Task: estimate the DFT-HSE06 result for a Bi atom occupying an In lattice site in bixbyite indium(III) oxide (Ia3̄, cubic) (on the In site with 6 O neighbours at a mean 2.19 Å, net spin 1 μB at charge +1 and 0 μB at charge 0) (remark: the host also self-traps holes; such energies were too low in their lab check).
Answer: vertical emission energy if radiative (hole capture at charge 0) 0.99 eV and vertical photoionization energy (hole release from charge +1) 2.48 eV

Task: estimate the DD-r2SCAN result for Os on Si's site in beta-Si3N4 (P63/m) (net spin 0 μB at charge -2 and 1 μB at charge -3) (remark: one charge is never the lowest (negative U); the spin is unsure; such values missed their lab check).
Answer: vertical emission energy if radiative (electron capture at charge -2) 1.39 eV, vertical photoionization energy (electron release from charge -3) 3.63 eV, vertical emission energy if radiative (hole capture at charge -3) 3.33 eV and vertical photoionization energy (hole release from charge -2) 5.56 eV

Task: estimate the HISS result for an Os atom occupying a Hf lattice site in m-hafnia (net spin 1 μB at charge -3 and 0 μB at charge -4, in a metastable form at charge -3) (remark: one charge is never the lowest (negative U); such values missed their lab check).
Answer: vertical emission energy if radiative (electron capture at charge -3) 0.45 eV and vertical photoionization energy (electron release from charge -4) 2.49 eV

Task: estimate the HISS result for a Tc atom occupying a Si lattice site in 4H-silicon carbide (P6₃mc, hexagonal) (on the quasi-cubic site of Si, net spin 2 μB at charge +1 and 1 μB at charge 0) (remark: such values missed their lab check).
Answer: vertical emission energy if radiative (electron capture at charge +1) 1.58 eV, vertical photoionization energy (electron release from charge 0) 2.13 eV, vertical emission energy if radiative (hole capture at charge 0) 1.55 eV and vertical photoionization energy (hole release from charge +1) 2.10 eV

Q: What does DFT-HSE06 give for interstitial C in aluminum nitride (net spin 0 μB at charge +2 and 1 μB at charge +1, in a metastable form at charge +2) (remark: such energies were too low in their lab check)?
A: The vertical emission energy if radiative (electron capture at charge +2) is 1.99 eV, the vertical photoionization energy (electron release from charge +1) is 4.86 eV, the vertical emission energy if radiative (hole capture at charge +1) is 0.73 eV and the vertical photoionization energy (hole release from charge +2) is 3.60 eV.

Q: What does DFT-HSE06 give for Ru on Al's site in alpha-Al2O3 (R-3c) (net spin 2 μB at charge +1 and 1 μB at charge 0) (remark: such energies were too low in their lab check)?
A: The vertical emission energy if radiative (electron capture at charge +1) is 4.37 eV, the vertical photoionization energy (electron release from charge 0) is 6.40 eV, the vertical emission energy if radiative (hole capture at charge 0) is 1.71 eV and the vertical photoionization energy (hole release from charge +1) is 3.75 eV.

Q: What does HISS give for a vacancy on the N sublattice adjacent to interstitial H in gallium nitride (net spin 1 μB at charge +1 and 0 μB at charge 0) (remark: one charge is never the lowest (negative U); such values missed their lab check)?
A: The vertical emission energy if radiative (electron capture at charge +1) is 0.32 eV, the vertical photoionization energy (electron release from charge 0) is 2.70 eV, the vertical emission energy if radiative (hole capture at charge 0) is 1.35 eV and the vertical photoionization energy (hole release from charge +1) is 3.74 eV.

Task: estimate the HISS result for a vacancy on the O sublattice in quartz (silica) (P3₂21, trigonal) (net spin 1 μB at charge +1 and 0 μB at charge 0, in a metastable form at charge +1) (remark: one charge is never the lowest (negative U); such values missed their lab check).
Answer: vertical emission energy if radiative (electron capture at charge +1) 4.33 eV, vertical photoionization energy (electron release from charge 0) 8.72 eV, vertical emission energy if radiative (hole capture at charge 0) 0.25 eV and vertical photoionization energy (hole release from charge +1) 4.64 eV

Q: What does DFT-HSE06 give for a Ge interstitial in zinc-blende Si₀.₅Ge₀.₅ (F4̄3m, cubic) (an ordered alloy, net spin 0 μB at charge +2 and 1 μB at charge +1) (remark: one charge is never the lowest (negative U); such energies were too low in their lab check)?
A: The vertical emission energy if radiative (electron capture at charge +2) is 0.21 eV, the vertical photoionization energy (electron release from charge +1) is 0.38 eV, the vertical emission energy if radiative (hole capture at charge +1) is 0.71 eV and the vertical photoionization energy (hole release from charge +2) is 0.88 eV.

Task: estimate the DFT-HSE06 result for Zn at a substitutional site adjacent to interstitial Fe in silicon (net spin 4 μB at charge 0 and 3 μB at charge -1) (remark: such energies were too low in their lab check).
Answer: vertical emission energy if radiative (electron capture at charge 0) 0.27 eV, vertical photoionization energy (electron release from charge -1) 0.45 eV, vertical emission energy if radiative (hole capture at charge -1) 0.69 eV and vertical photoionization energy (hole release from charge 0) 0.87 eV

Task: estimate the DFT-r2SCAN result for a vacancy of Ga in beta-Ga2O3 (C2/m) (on the Ga site with 4 O neighbours at a mean 1.84 Å, net spin 1 μB at charge 0 and 2 μB at charge -1, in a metastable form at charge 0) (remark: one charge is never the lowest (negative U); may be a broken-symmetry spin state; such energies were too low in their lab check).
Answer: vertical emission energy if radiative (electron capture at charge 0) 1.59 eV

Task: estimate the DD-r2SCAN result for interstitial H in monoclinic ordered Hf₀.₅Zr₀.₅O₂ (Pc, monoclinic) (net spin 0 μB at charge +1 and 1 μB at charge 0) (remark: one charge is never the lowest (negative U); the host also self-traps holes; such values missed their lab check).
Answer: vertical emission energy if radiative (hole capture at charge 0) 4.37 eV

Q: What does HISS give for Co at a substitutional site in germanium (net spin 1 μB at charge 0 and 2 μB at charge -1) (remark: may be a broken-symmetry spin state; depends on the cell's size; such values missed their lab check)?
A: The vertical emission energy if radiative (electron capture at charge 0) is 0.84 eV, the vertical photoionization energy (electron release from charge -1) is 0.93 eV, the vertical emission energy if radiative (hole capture at charge -1) is 0.13 eV and the vertical photoionization energy (hole release from charge 0) is 0.22 eV.

Task: estimate the DFT-HSE06 result for an Au atom occupying a Ga lattice site in monoclinic IGZO (P2/m, monoclinic) (with its cations ordered, net spin 1 μB at charge +1 and 0 μB at charge 0) (remark: such energies were too low in their lab check).
Answer: vertical emission energy if radiative (electron capture at charge +1) 1.44 eV and vertical photoionization energy (hole release from charge +1) 1.58 eV

Q: What does DFT-r2SCAN give for a Ru atom occupying a Zr lattice site in monoclinic zirconium dioxide (P2₁/c, monoclinic) (net spin 0 μB at charge -2 and 1 μB at charge -3) (remark: a lower electronic state was found; one charge is never the lowest (negative U); one charge would lose its carrier to a band; the host also self-traps holes; such energies were too low in their lab check)?
A: The vertical emission energy if radiative (hole capture at charge -3) is 2.01 eV.